First-principles data

tetragonal Mg5In (P4/mmm, No. 123); PET-OMAD-S (machine-learned potential); bulk modulus B0: 40 GPa
triclinic Cs2Sb2SeTe3 (P1, No. 1); MACE-MPA-0 (machine-learned potential); bulk modulus B0: 7 GPa